{"formula": "VN", "sg": "Fm-3m", "case": "[110] tensile deformation with full transverse and shear relaxation", "xc": "PBEsol", "remark": "in r2SCAN the structure is unstable, or nearly so, even before it's strained", "true stress in tension at 15% strain [GPa]": 34.7, "true stress in tension at 17.5% strain [GPa]": 40.4, "true stress in tension at 20% strain [GPa]": 45.5, "true stress in tension at 22.5% strain [GPa]": 49.5, "true stress in tension at 25% strain [GPa]": 52.9, "true stress in tension at 27.5% strain [GPa]": 55.2}
{"formula": "bixbyite In2O3", "case": "nitrogen interstitial (N_{i}), charge +2, spin 1/2, about C1 symmetry, nucleus: N with 2 O at 1.34 Å and 1 In at 2.29 Å, part of the defect and with the most spin", "xc": "DD-PBE0 on HSE06 geometries", "isotropic ¹⁴N hfcc [MHz]": 39.9, "¹⁴N anisotropic hyperfine constant b (A∥ = a + 2b) [MHz]": 39.4, "quadrupolar coupling constant CQ for nitrogen-14 [MHz]": 4.82, "Voronoi atomic spin population ρ [electrons]": 0.642}
{"formula": "β-Si3N4(0001) with 6.0 NH2/nm² and 6.0 NH/nm²", "case": "band of the skeletal bend at CH bonded to two C (the 3rd highest in wavenumber of 3 such; one mode per cell) at the reacting site after the step N-H* + SiPh(OMe)3 → N-SiPh(OMe)2* + MeOH, in-plane cell area of 1.5 nm²", "xc": "r²SCAN+rVV10", "remark": "not checked against measurements; the product may have lower forms; less sure, as it couples to atoms that were held", "IR intensity per cell with the field normal to the surface [km/mol]": 3.7}
{"formula": "HfZrO4", "sg": "Pc", "case": "W on Hf's site next to interstitial H, polar orthorhombic phase, Hf and Zr in alternate (001) planes, charge -1, spin 1, about C1 symmetry, nucleus: Zr with 7 O at 2.04 to 2.26 Å, 3.41 Å from the atom with the most spin", "xc": "HSE06", "Voronoi atomic spin population ρ [electrons]": 0.006, "integrated s spin density inside the atomic PAW sphere [electrons]": 0.003, "d contribution to the site's PAW-sphere spin magnetisation [electrons]": 0.004}
{"formula": "IrCl(CO)3 adsorbed on Al/Ir-terminated IrAl(110) precovered with 3.9 C2H5 per nm²", "case": "1.02 nm² cell", "xc": "rev-vdW-DF2", "Bader charge on the adsorbate (net) [e]": -1.34, "adsorbate-induced work function change [eV]": 0.71, "maximum harmonic vibrational wavenumber of the adsorbate [cm⁻¹]": 1993}
{"formula": "amorphous InGaO_x (In/Ga = 1/2)", "case": "In atom (bonded to 6 O; 2.78 Å from the defect) at interstitial H (charge +1; as a hydroxyl; nearest metals Ga at 2.3 Å, Ga at 2.4 Å, In at 2.8 Å, Ga at 3.0 Å and Ga at 3.0 Å)", "xc": "LAK on r²SCAN geometries", "remark": "such values missed their lab check, which had only other elements; a learned potential made the glass", "¹¹⁵In quadrupolar coupling constant C_Q [MHz]": 224}
{"formula": "wurtzite GaN", "sg": "P63mc", "case": "Sc on Ga's site next to interstitial F, net spin 1 μB at charge 0 and 0 μB at charge -1", "xc": "HSE06 + one-dimensional multiphonon theory", "remark": "one charge is never the lowest (negative U); other routes probably dominate; such values missed their lab check badly, and real capture can be far faster", "electron trapping cross-section at 300 K, direct multiphonon mechanism, trap charge 0 before capture [cm²]": 6.4e-20, "electron trapping cross-section at 150 K, direct multiphonon mechanism, trap charge 0 before capture [cm²]": 2.2e-20, "electron trapping cross-section at 450 K, direct multiphonon mechanism, trap charge 0 before capture [cm²]": 1.4e-19, "nonradiative electron capture coefficient at 300 K, direct multiphonon emission, for a center initially in charge state 0 [cm³/s]": 1.7e-12, "Ea of the electron capture cross section around 300 K, defect initially in charge state 0 [eV]": 0.05}
{"formula": "BH2 adsorbed on Mo(321) already carrying 6.3 I adatoms per square nanometre", "case": "in-plane cell area 1.11 nm²", "xc": "rev-vdW-DF2", "shortest B–Mo bond length between adsorbate and surface [Å]": 2.24, "shortest H–Mo bond length between adsorbate and surface [Å]": 1.91, "longest B-H bond length in the adsorbate [Å]": 1.30}
{"formula": "N on O's site near the interface of amorphous Al2O3 on amorphous InGaZn4O7", "case": "0.3 Å into the amorphous Al2O3 from interface 1, at a site bonded to 1 Al + 1 Ga + 2 Zn", "xc": "HSE06", "remark": "one site in one model; this method missed its lab check", "14N isotropic hyperfine interaction at the main spin-bearing atom, charge state +2 [MHz]": 33.0}
{"formula": "4H-SiC", "case": "pair made of magnesium on the silicon site and vanadium on the silicon site, 4H polytype, charge +1, Cs symmetry, local vibrational mode: the 4th highest of 4, mostly of atoms other than the defect's Mg, in a phonon gap", "xc": "r2SCAN", "remark": "its lab check passed, but had no case like this", "change in harmonic vibrational wavenumber when magnesium-26 replaces magnesium-24 in the defect center [cm⁻¹]": -0.6}
{"formula": "polar Pca2₁ phase of Hf0.5Zr0.5O2 with 3.12 cat.% Be and compensating vacancies on 1.56% of O sites", "case": "(001) film with εxx = εyy = -2% in the film plane, one Zr16Hf15BeO63 SQS supercell, all polar units switched together via the tetragonal phase", "xc": "HSE06 on r²SCAN+rVV10 geometries", "calculated E_gap (at the transition state) [eV]": 5.71}
{"formula": "an extra S atom in amorphous WN", "case": "mean over cells, no tunneling", "xc": "RPBE + harmonic transition-state theory on rescaled r²SCAN geometries and vibrations", "remark": "not checked against measurements; an unconverged hop may be higher; the glass itself settled at a site, which makes this unsure; a most stable site has a host atom moved to another place, and a lower one may have been missed; for H in metallic glasses such barriers are mostly above the measured ones; a learned potential made the glass; may be off by several orders of magnitude", "log10 diffusivity (m²/s, 25 °C)": -83.2, "log10 diffusivity (m²/s, 100 °C)": -67.9, "log10 diffusivity (m²/s, 400 °C)": -40.7}
{"formula": "AlN in the P63mc structure containing 6.7×10²⁰ germanium impurities per cubic centimeter on 1.39% of the aluminum lattice positions", "case": "periodic impurity array (q = 0), undoped r2SCAN latt. params., site sym. 3m", "xc": "r2SCAN", "remark": "not checked against measurements", "average distance from Ge to its nearest neighbors [Å]": 2.032, "min. NN distance of Ge [Å]": 2.000, "largest first-shell Ge–neighbor separation [Å]": 2.128, "displacement of the Ge atom from its ideal lattice site [Å]": 0.03, "magnetic moment per impurity atom [μ_B]": 1, "avg. NN bond length of the replaced host atom (undoped) [Å]": 1.891}
{"formula": "gas-phase dissociation MgCl(NHtBu) → Mg(NHtBu) + Cl", "xc": "CCSD(T)//ωB97X-D3(BJ)", "remark": "not checked against measurements", "bond dissociation energy at 0 K [eV]": 4.89}
{"formula": "wz-Al0.75Sc0.25N alloyed with P at an anion fraction of 2.08%", "case": "fully relaxed, one Al36Sc12PN47 SQS, lowest unconstrained polarization switching pathway found for 48 f.u.", "xc": "r2SCAN", "remark": "not checked against measurements", "energy barrier to polarisation reversal, ΔEb [meV per formula unit]": 64.7}
{"formula": "a 5-layer stack of H-MoTe2 in AbA CaC BcB CaC AbA stacking", "case": "sites lettered from the bottom, anions in capitals", "xc": "r²SCAN+rVV10", "remark": "not checked against measurements", "binding energy per pair of adjacent layers [meV Å⁻²]": 21.64, "potential step (top vacuum minus bottom vacuum) [mV]": 0.0, "vertical electric polarisation P_2D (upwards taken as positive) [pC/m]": 0.000}
{"formula": "monoclinic ZrO2", "sg": "P21/c", "case": "cobalt on the zirconium site (Co_{Zr}), charge +2, spin 5/2, about C1 symmetry, nucleus: O with 1 Co at 2.08 Å and 3 Zr at 2.11 to 2.23 Å, 2.08 Å from the atom with the most spin", "xc": "PBEsol on HSE06 geometries", "remark": "a lower, rearranged state exists; the ground state is unsure; another electronic state than HSE06's", "isotropic ¹⁷O hyperfine constant A_iso [MHz]": -11.3, "axial component of the ¹⁷O hyperfine tensor, (A∥ − A_iso)/2 [MHz]": -3.61, "¹⁷O nuclear quadrupole coupling e²Qq/h [MHz]": -2.39, "Voronoi atomic spin population ρ [electrons]": 0.130}
{"formula": "vapor-phase ligand metathesis of Al(CH3)2Cl with SiCl(CH3)3 giving Al(CH3)Cl2 and Si(CH3)4", "xc": "transition-state theory with Eckart tunneling on CCSD(T)//ωB97X-D3(BJ)", "remark": "not checked against measurements", "log10 of the high-pressure-limit rate constant (cm³ molecule⁻¹ s⁻¹) at 100 °C": -29.2, "log10 of the high-pressure-limit rate constant (cm³ molecule⁻¹ s⁻¹) at 200 °C": -26.3, "log10 of the high-pressure-limit rate constant (cm³ molecule⁻¹ s⁻¹) at 300 °C": -24.4, "log10 of the high-pressure-limit rate constant (cm³ molecule⁻¹ s⁻¹) at 400 °C": -23.1}
{"formula": "an O vacancy near the interface of Al2O3 on In0.5Ga0.5As(110)", "case": "4.2 Å into the amorphous Al2O3 from interface 2, the lower (110) face of In0.5Ga0.5As against Al2O3, at a site bonded to 3 Al", "xc": "TASK", "remark": "one site in one model; shallow levels aren't counted; includes a wider rearrangement of the stack; a lower structure may be missing", "equilibrium charge state with EF = E_VBM of In0.5Ga0.5As [e]": 2, "equilibrium charge state with EF at the conduction band edge of In0.5Ga0.5As [e]": 0.00}
{"formula": "monoclinic HfO2", "case": "sulfur-hydrogen pair (S_{O}–H_{i}), O site with 3 Hf ligands, mean bond length 2.08 Å, net spin moment 0 μB when the charge is +1 and 1 μB when it is 0", "xc": "r2SCAN", "remark": "one charge is never the lowest (negative U); this method missed its lab check", "ε(+/0) − Ev [eV]": 4.53, "donor ionization energy (+/0) [eV]": 0.06}
{"formula": "Ga vacancy with added H near the interface of amorphous SiO2 on β-Ga2O3(-201)", "case": "2.5 Å deep, β-Ga2O3 side of interface 1", "xc": "TASK", "remark": "one site in one model; shallow levels aren't counted; includes a wider rearrangement of the stack", "favoured charge state q at EF = E_VBM of β-Ga2O3 [e]": 2, "thermodynamically stable charge state with Fermi level at the conduction band edge of β-Ga2O3 [e]": -2}
{"formula": "amorphous InZnO_x (In/Zn = 1/2)", "case": "O atom (of a hydroxyl; neighbours Zn at 2.07 Å (which has 5 O), Zn at 2.13 Å (4 O), In at 2.36 Å (6 O); H at 0.968 Å; 0.97 Å from the defect) at interstitial H (charge +1; as a hydroxyl; nearest metals Zn at 2.5 Å, Zn at 2.5 Å, Zn at 2.7 Å, Zn at 2.7 Å and In at 2.8 Å), 1 eV broadening applied, energy calibrant: measured ZnO peak", "xc": "r²SCAN with a full core hole", "remark": "such values missed their lab check; a learned potential made the glass", "onset energy of the oxygen K-edge NEXAFS spectrum at the 0.25 Mb level [eV]": 533.03, "E_centroid (O K-edge XAS, 528–548 eV) [eV]": 539.28, "photon energy of the 1st of 4 absorption maxima at the oxygen K edge [eV]": 535.2, "position of the 2nd of 4 oxygen K-edge absorption peaks [eV]": 537.8, "O K-edge photoabsorption peak location (no. 3 of 4) [eV]": 539.7, "position of the 4th of 4 absorption peaks at the O K edge [eV]": 546.6}
{"formula": "c-BN", "case": "silicon interstitial (Si_{i}), minimum-energy geometry along the jump path", "xc": "r2SCAN", "remark": "not checked against measurements", "V_rel (q = 0) [Å^3]": 18.1}
{"formula": "Ru(0001), with a quarter layer of O in hcp hollows (2×2)", "case": "band of the symmetric Ru-O stretch of O bonded to Hf and two Ru (one mode per cell) at the reacting site after the step HfCl4 → HfCl3* + Cl*, 1.0 nm² cell", "xc": "PBEsol", "remark": "the product may have lower forms", "d_avg of the bonds involved in the stretching mode [Å]": 2.181}
{"formula": "amorphous GaZnO_x (Ga/Zn = 1/2)", "case": "Zn atom (bonded to 5 O; 3.61 Å from the defect) at an O vacancy (charge 0; the missing O was bonded to 1 Ga and 2 Zn; nearest metals Ga at 1.5 Å, Zn at 1.5 Å, Zn at 2.1 Å, Ga at 3.2 Å and Zn at 3.4 Å)", "xc": "LAK on r²SCAN geometries", "remark": "such values missed their lab check; a learned potential made the glass", "QCC C_Q for Zn-67 [MHz]": 13.0}
{"formula": "bare Cu2O(111) surface", "case": "Si atom (bonded to 3 C and Cl) of intact adsorbed SiMe3Cl, adsorbate coverage of 0.81 per nm²", "xc": "PBEsol ΔSCF on r²SCAN+rVV10 geometries", "remark": "its lab check passed, but had no case like this; another termination may be more stable; the surface is metastable, as it has a lower form; includes a rearrangement of the slab; at best metastable, as a reacted form is lower; less sure, as electrons probably drifted into a level that the hole pulls down", "EB(Si 2p3/2) (adsorbate-free surface E_vac = 0, calibrated to one experimental line) [eV]": 106.81}
{"formula": "Ti/Ir(111) (single adatom, B step, triangular microfacet)", "xc": "r²SCAN+rVV10", "remark": "this method missed its lab check on barriers", "hopping activation energy along the base of the step [eV]": 0.399}
{"formula": "α-cristobalite SiO2(101) with 4.9 single silanols per nm²", "case": "C atom (in a molecule with no bond to the surface; bonded to 3 H and N; one of 6 alike) of intact adsorbed ZrCp(NMe2)3, coverage 0.61 per nm²", "xc": "r²SCAN ΔSCF on r²SCAN+rVV10 geometries", "remark": "not checked against measurements; at best metastable, as a reacted form is lower", "C 1s CLS w.r.t. C coordinated to 3 H and 1 N in the free CpZr(NMe2)3 molecule [eV]": 0.08, "initial-state part of the C 1s shift (relative to C bonded to 3 H and N in gaseous ZrCp(NMe2)3) [eV]": 0.93, "final-state (screening) part of the C 1s shift relative to C bonded to 3 H and N in gaseous ZrCp(NMe2)3 [eV]": -0.85}
{"formula": "shorted capacitor of wurtzite Al0.67Sc0.33N (0001) on Mo(110) and under Ti-ended TiN(111)", "case": "8 cation planes thick, ordered alloy with zigzag chains of the rarer cation, bcc Mo and rock-salt TiN strained to fit the film, abrupt single-domain model, polarized away from the top interface, planes counted from the interface that the polarization points away from", "xc": "r²SCAN+rVV10", "remark": "not checked against measurements; the top electrode is strained by up to 5.6%", "mean QTAIM charge of the cations in cation plane 1 [e]": 2.14, "mean QTAIM charge of the cations in cation plane 2 [e]": 2.23, "mean QTAIM charge of the cations in cation plane 3 [e]": 2.23, "mean QTAIM charge of the cations in cation plane 4 [e]": 2.23, "mean QTAIM charge of the cations in cation plane 5 [e]": 2.22, "mean QTAIM charge of the cations in cation plane 6 [e]": 2.23}
{"formula": "a single Pt adatom at an A step (with a square microfacet) of Rh(111)", "xc": "transition-state theory on RPBE with PBEsol's prefactor", "remark": "the same calculation in r2SCAN+rVV10 missed its lab check on barriers", "rate constant k(25 °C) per path for hops along the step's lower edge [s⁻¹]": 240, "rate constant k(100 °C) per path for hops along the step's lower edge [s⁻¹]": 26000, "rate constant k(250 °C) per path for hops along the step's lower edge [s⁻¹]": 5.4e+06, "rate constant k(400 °C) per path for hops along the step's lower edge [s⁻¹]": 1.1e+08}
{"formula": "In-Ga-Zn oxide (amorphous, 2:1:3 metal atomic ratio)", "case": "O atom (bonded to 4 In; 3.93 Å from the defect) at interstitial H (charge -1; as a hydroxyl; nearest metals Zn at 2.3 Å, In at 2.5 Å, Zn at 2.6 Å, In at 2.8 Å and In at 2.8 Å)", "xc": "r2SCAN", "remark": "not checked against measurements; a learned potential made the glass; it may ionize in a larger cell; metals trap two of the electrons, and in HSE06 such forms are almost never as stable as charge +1; without the cell's charged background, about 0.2 eV higher per unit of positive charge; with the core hole its sign may differ", "O 1s binding energy shift in the initial-state approximation, relative to the O mean in the pristine film [eV]": 0.39, "O 1s binding energy shift without final-state effects, relative to the same atom in the absence of the defect [eV]": 0.24}
{"formula": "glassy Ga2O3", "case": "Ga atom (bonded to 5 O; 3.86 Å from the defect) at an O vacancy with one H 2.4 Å away (charge -1; as H on metal; the missing O was bonded to 4 Ga; the metals nearest to the vacant site are Ga at 1.2 Å, Ga at 1.5 Å, Ga at 3.2 Å, Ga at 3.4 Å and Ga at 3.4 Å)", "xc": "r2SCAN", "remark": "not checked against measurements; a learned potential made the glass; metals trap two of the electrons; without the cell's charged background, about 0.2 eV higher per unit of positive charge; with the core hole its sign may differ", "Ga 1s binding energy shift in the initial-state approximation, relative to the Ga mean in the pristine film [eV]": 0.17, "Ga 1s binding energy shift without final-state effects, relative to the same atom in the absence of the defect [eV]": -0.07}